Computed values

According to HSE06, a near-interfacial C_i defect in the SiO2-on-4H-SiC(11-20) structure (1.3 Å into the amorphous SiO2 from interface 2, bonded to 1 C + 1 H + 1 O + 1 Si at charge +2, bonded to 1 O + 2 Si at charge -2) (remark: one site in one model; the defect moves or rebonds away from this site; this method missed its lab check) has an effective correlation energy U_eff at charge state +1 of -0.97 eV.